Simulation summary

compound; space group; system; theory; remark; result
(2×2)-O_hcp/Ru(0001) at θ_O = 0.25; -; "surface Ru atom (bonded to 9 Ru, and to N of the adsorbate; 1.2 Å below the adsorbate-free surface's top heavy atom) beside intact adsorbed tBuNH2, surface coverage 0.99 nm⁻²"; RPBE ΔSCF on r²SCAN+rVV10 geometries; its lab check passed, but had no case like this; "Ru 3d5/2 binding energy (referenced to the Fermi level, calibrated to one measured line) 279.71 eV; Ru 3d5/2 core-level shift with respect to the substrate line -0.29 eV"
amorphous In-Ga-Zn oxide (In:Ga:Zn = 2:1:2); -; "O atom (bonded to 3 In and 1 Zn; 2.69 Å from the defect) at an O vacancy (charge +2; the missing O was bonded to 3 In; nearest metals In at 2.2 Å, In at 2.9 Å, In at 3.0 Å, Zn at 3.1 Å and Ga at 3.6 Å)"; r2SCAN; "such values missed their lab check; a learned potential made the glass"; "¹⁷O quadrupolar coupling constant C_Q 3.00 MHz; quadrupole asymmetry parameter η 0.68"
amorphous InGaZnO4 (cooled at 3 K/ps); -; "Ga atom (bonded to 5 O; 3.57 Å from the defect) at an O vacancy (charge 0; the missing O was bonded to 1 Ga and 3 Zn; nearest metals Ga at 1.6 Å, Zn at 1.8 Å, Zn at 1.8 Å, Zn at 3.1 Å and Ga at 3.4 Å)"; r2SCAN; "such values missed their lab check; a learned potential made the glass"; "⁷¹Ga quadrupole coupling constant (C_Q) -9.8 MHz; quadrupole asymmetry parameter η 0.56"
niobium nitride (Nb2N); P-31m, No. 162; vacancy-mediated migration of Mo, Nb sublattice, paired with V_Nb, rich limits at the elemental references or the onset of spontaneous vacancy formation, other compounds not considered; r2SCAN; "this method missed its lab check; a lower path may be missing; diffusion in real samples may be far faster"; "Nb-rich activation energy for diffusion via equilibrium vacancies 5.97 eV; N-rich activation energy for diffusion via equilibrium vacancies 4.39 eV"
dried amorphous SiO2 surface with strained, exposed Si and a free OH density of 1.4 nm⁻²; -; "surface Si atom (bonded to 4 O, and to C of the adsorbate; 1.5 Å below the adsorbate-free surface's top heavy atom) beside intact adsorbed pyrrole, surface coverage 0.69 nm⁻²"; HSE06 ΔSCF on r²SCAN+rVV10 geometries; "its lab check passed, but had no case like this; one small patch, and a learned potential made the glass; the surface is metastable, as it has a lower form"; "binding energy E_b of the silicon 2p3/2 level with respect to the vacuum level of the surface without adsorbates (calibrated to one measured line) 108.92 eV; Si 2p3/2 core-level shift with respect to the substrate line 0.07 eV"
Ge; Fd-3m, No. 227; ordered alloy with Pb substituting for 1 of 16 Ge atoms, F-43m Ge15Pb cell, zero net charge, [111] tensile loading, transverse and shear stresses relaxed; r2SCAN; -; "stored elastic energy at 1% elongation 1.0 meV atom⁻¹; stored elastic energy at 2.5% elongation 6.1 meV atom⁻¹; stored elastic energy at 5% elongation 23.0 meV atom⁻¹; stored elastic energy at 7.5% elongation 49.3 meV atom⁻¹; stored elastic energy at 10% elongation 83.7 meV atom⁻¹; stored elastic energy at 12.5% elongation 123.9 meV atom⁻¹"
C-doped m-HfO2 (P21/c), 12.5 cat% C; -; σ = 0, single SQS configuration, Hf28C4O64; r²SCAN+rVV10; not checked against measurements; ε_∞ (mean) 4.27
wurtzite ZnO; -; C substituting for Zn (C_Zn), q = +2, C relaxed off-site, no electron–phonon scattering, defect density 1e20 cm⁻³; HSE06 (partly with r²SCAN force constants) + T-matrix and Boltzmann transport; "the same calculation in r2SCAN missed its lab check on dopants that give free carriers; the defect's scattering is probably a little low; rough, as an atom is too loosely held to be harmonic"; "avg. phonon-defect relaxation rate 1/τ_def (f = 1.5 THz) 190 ns⁻¹; avg. phonon-defect relaxation rate 1/τ_def (f = 2 THz) 140 ns⁻¹; avg. phonon-defect relaxation rate 1/τ_def (f = 3 THz) 120 ns⁻¹; avg. phonon-defect relaxation rate 1/τ_def (f = 4 THz) 130 ns⁻¹"
monoclinic HfO2; P21/c, No. 14; Pd substituting for Hf (Pd_Hf), total magnetic moment 1 μB for q = +1 and 0 μB for q = 0; r2SCAN; one charge would lose its carrier to a band; "mass-weighted displacement ΔQ between charge states +1 and 0 2.25 amu^½ Å; peak atomic displacement for the +1/0 charge-state pair 0.11 Å"
amorphous In-Zn oxide (In:Zn = 1:3); -; O atom (neighbours Zn at 1.94 Å (which has 4 O), Zn at 2.00 Å (4 O), In at 2.12 Å (6 O), In at 2.15 Å (6 O)), defect-free, quenched sample 4; r²SCAN ΔSCF; "not checked against measurements; a learned potential made the glass"; E_B(O 1s) − ⟨E_B(O 1s, defect-free film)⟩ 0.20 eV
bare Si(100), with buckled dimers (p(2×2)); -; reaction Hf(NEtMe)4 → Hf(NEtMe)3* + NEtMe* (dissociative adsorption), in-plane supercell area 1.18 nm²; r²SCAN+rVV10; "this method missed its lab check on barriers; a higher saddle may lie on the way; a lower path may exist; crowded by its periodic images; other bonds change too; the saddle may be that of another motion"; barrier for the reverse reaction 1.42 eV
amorphous ternary oxide containing indium and gallium in a mole ratio of 1 to 2; -; "O atom (neighbours Ga at 1.87 Å (which has 4 O), Ga at 1.98 Å (3 O), Ga at 2.04 Å (5 O), In at 2.40 Å (6 O); 2.9 Å from the defect) at an O vacancy (charge +1; the missing O was bonded to 3 Ga; nearest metals Ga at 1.8 Å, Ga at 2.3 Å, Ga at 2.7 Å, Ga at 2.9 Å and Ga at 3.0 Å)"; LAK on r²SCAN geometries; "not checked against measurements; a learned potential made the glass; it may ionize in a larger cell; this form is never the stable one in HSE06"; "Fermi contact coupling A_iso of ¹⁷O -100 MHz; principal ¹⁷O HFCC (smallest in magnitude) -92.0 MHz; principal value of A(¹⁷O) with the second-largest magnitude -92.0 MHz; largest-magnitude principal value of the ¹⁷O hyperfine tensor -115 MHz"
zinc-blende AlP; F-43m; interstitial Na; HSE06 + a hydrogenic model with r²SCAN's band mass; "a lower state may be missing; this method missed its lab check"; "(+1/0) level relative to the valence band maximum 2.23 eV; donor ionization energy (+1/0) 0.05 eV"
pristine Cu(111) compared to a-SiO2 with a surface OH density of 4.1 per nm²; -; "initial uptake of RuO4 after the inhibitor pyrrole (100 Pa; a layer with a one-molecule gap in each cell wherever it stays), precursor gas at 10 Pa"; transition-state theory on r²SCAN+rVV10 (no better than guessing on published processes); "this method missed its lab check on sticking probabilities; first steps on ideal surfaces, not a film's selectivity; one patch of a glass that a learned potential made; the limits are for a further step that takes 1 s or no time; the slab has a lower form; this approach missed its lab check on selectivity; uptake on Cu(111) is rough; uptake on SiO2 is rough"; "lower bound on the uptake rate on Cu(111) relative to that on SiO2 at 150 °C, as log10 11.3; lower bound on the uptake rate on Cu(111) relative to that on SiO2 at 250 °C, as log10 10.0; lower bound on the uptake rate on Cu(111) relative to that on SiO2 at 350 °C, as log10 9.1; upper limit of log10 of the uptake rate on Cu(111) over that on SiO2 at 150 °C 23.4; upper limit of log10 of the uptake rate on Cu(111) over that on SiO2 at 250 °C 22.0; upper limit of log10 of the uptake rate on Cu(111) over that on SiO2 at 350 °C 21.1"
amorphous Si2N2O with surface coverages of 1.7 nm⁻² for NH2, 3.4 nm⁻² for OH and 3.4 nm⁻² for NH; -; reaction N-H* + GeCl4 → N-GeCl3* + HCl, at a gas pressure of 10 Pa, in a 1.18 nm² simulation cell; transition-state theory on r²SCAN+rVV10; "this method missed its lab check on sticking probabilities; includes a surface proton's move; its edge-sharing tetrahedra may be unusually reactive; one patch of a glass that a learned potential made; the slab has a lower form"; "log₁₀ of the net reaction rate per surface site (s⁻¹) at 150 °C, side reactions ignored -1.2; log₁₀ of the net reaction rate per surface site (s⁻¹) at 250 °C, side reactions ignored -1.2; log₁₀ of the net reaction rate per surface site (s⁻¹) at 350 °C, side reactions ignored -1.1; log₁₀ of the net reaction rate per surface site (s⁻¹) at 450 °C, side reactions ignored -1.1"
surface V_Si on RhSi(011) (MnP prototype, Si termination); -; lowest-energy termination, no surface reconstruction; r2SCAN; not checked against measurements; "Vineyard attempt frequency along [100] 79 THz; magnitude of the imaginary mode frequency at the saddle point for the hop along [100] 3.3 THz"
Pt; Fm-3m, No. 225; vanadium substitutional; PBEsol; this method missed its lab check; triply degenerate eigenvalue of the elastic dipole tensor (> 0 for dilatation of the crystal) -4.6 eV
Hf in place of one Ti atom 1.3 Å below the Al-terminated Al3Ti(110) surface; -; -; BEEF-vdW on rescaled rev-vdW-DF2 geometries; the same calculation in rev-vdW-DF2 missed its lab check on pure metals; formation energy of substitutional Hf on the Ti site (referenced to the elemental solids) 0.14 eV
amorphous In-Ga-Zn-O (In:Ga:Zn = 4:2:3); -; "O atom (bonded to 1 In, 1 Ga and 1 Zn; 2.97 Å from the defect) at an O vacancy (charge 0; the missing O was bonded to 1 In and 2 Ga; nearest metals Ga at 1.5 Å, In at 1.7 Å, Ga at 2.9 Å, In at 3.0 Å and Zn at 3.2 Å)"; r2SCAN; "such values missed their lab check; a learned potential made the glass"; "¹⁷O quadrupolar coupling constant C_Q 4.76 MHz; quadrupole asymmetry parameter η 0.47"
gaseous ReMe3; -; name: trimethylrhenium; ωB97X-D3(BJ); -; "Re–C distance (center to ligand) 2.038 Å; smallest ∠(C–Re–C) 113 °; θ_max(C–Re–C) 120 °"
the reaction cyclo[CH(SiH3)CHCHCHCH]* → (Cp)* + SiH3* on Si-terminated PtSi(011) (axes b < a < c); -; -; RPBE//rev-vdW-DF2; -; "E_TS − E_IS, with the adsorbed reactant as initial state 1.56 eV; E_TS − E(gas-phase reactant) 0.61 eV"
the gas-phase silylation BCl3 + SiHCl3 → BCl2SiCl3 + HCl; -; -; transition-state theory with Eckart tunneling on PBE0-D3(BJ)//ωB97X-D3(BJ); not checked against measurements; "log10(k_∞/cm³ molecule⁻¹ s⁻¹) at 100 °C -37.7; log10(k_∞/cm³ molecule⁻¹ s⁻¹) at 200 °C -32.8; log10(k_∞/cm³ molecule⁻¹ s⁻¹) at 300 °C -29.6; log10(k_∞/cm³ molecule⁻¹ s⁻¹) at 400 °C -27.3"
O dangling bond (backed by one Si) near the interface of SiO2 on the polar faces of 4H-SiC; -; 3.3 Å into the amorphous SiO2 from interface 1, the Si face, (0001), of 4H-SiC against SiO2, total charge 0, reaction: O-H → bare O + H in a nearby bond; HSE06 + transition-state theory with a kT/h prefactor; "one path at one site in one model; the bonds that change differ from those named; not checked against measurements"; "log₁₀ of the forward reaction rate (s⁻¹) including zero-point energy at 125 °C -20.7; log₁₀ of the forward reaction rate (s⁻¹) including zero-point energy at 400 °C -6.7; log10 of the ZPE-corrected reverse rate constant in s⁻¹ at 125 °C 2.9; log10 of the ZPE-corrected reverse rate constant in s⁻¹ at 400 °C 7.2"
lone palladium (Pd) atom on free-standing monolayer hexagonal BN with a single B vacancy whose 3 surrounding atoms are O-substituted; -; -; RPBE on r²SCAN+rVV10 geometries; not checked against measurements; penetration barrier through the sheet from the landing site 2.02 eV
gas-phase dissociative ionization e⁻ + Et2S → CH3CH2SCH2CH2 + H⁺ + 2 e⁻; -; parent molecule: diethyl sulfide; ωB97M-V//ωB97X-D3(BJ); not checked against measurements; thermochemical threshold at 0 K 17.70 eV
clean Cu(111) surface; -; "Cl atom (in Cl2Mo; bonded to Mo, and to Cu of the surface; one of 2 alike) of the adsorbed product of the step MoCl3* → MoCl2* + Cl* (earlier: MoCl5 dissociates at its bond to Cl, then the fragment gives Cl to the face), surface coverage 1.14 nm⁻²"; r²SCAN ΔSCF on r²SCAN+rVV10 geometries; "its lab check passed, but had no case like this; the product may have lower forms"; Cl 2p3/2 binding energy (referenced to the Fermi level, calibrated to one measured line) 198.28 eV
gas-phase dissociative electron attachment e⁻ + InH(NMe2) → InH⁻ + NMe2; -; -; r²SCAN-D4//ωB97X-D3(BJ); not checked against measurements; thermochemical threshold at 0 K 0.64 eV
bare Mo(110); -; "Cl atom (bonded to 3 Mo of the surface; one of 3 alike) of reacted SiCl4 (split into ClSi (on Mo) and 3 × Cl (on Mo)), coverage 0.89 per nm²"; PBEsol ΔSCF on r²SCAN+rVV10 geometries; "not checked against measurements; other products may be lower"; Cl 2p3/2 core-level shift (CLS) from Cl bound to Si in gas-phase SiCl4 after conversion to the vacuum scale by adding the adsorbate-free surface's work function -2.59 eV
CHF3 adsorbed on Rh(111); -; -; rev-vdW-DF2; this method missed its lab check; "chemisorption or physisorption energy (negative if bound) -0.18 eV; formation energy (gas-phase references: HF, CH4, H2) 1.85 eV"
the gas-phase oxidative addition Rh(acac)(CO) + CH4 → RhH(acac)(CH3)(CO); -; acac: acetylacetonate; r²SCAN-D4//ωB97X-D3(BJ); "the same calculation in ωB97M-V missed its lab check on transition metals' reaction enthalpies; a species has a lower, rearranged form"; ΔH of reaction at 298 K -53.4 kJ mol⁻¹
reaction cyclo[CCHCHCHCH]* → cyclo[CCHCCHCH]* + H* on N-terminated ε-TaN(10-11); -; -; rev-vdW-DF2; -; "carbon-hydrogen distance in the activated complex (bond being broken) 1.76 Å; magnitude of the TS imaginary frequency with the slab atoms held fixed 728 cm-1; transition-state net Bader charge of the adsorbate -1.16 e; ΔZPE‡ (forward) -0.22 eV"
Sn-substituted Pca2₁ HfO2, 12.5% of cation sites; -; σ = 0, Hf28Sn4O64 SQS (one configuration), homogeneous P reversal through Pbcm, O anions traversing the metal planes; PBEsol; not checked against measurements; "ferroelectric switching barrier 166.4 meV per formula unit; energy difference between the reversed and initial states at fixed dopant positions 0.2 meV per formula unit; half of the polarisation reversal 2P_s along the c-axis 71.0 μC/cm2"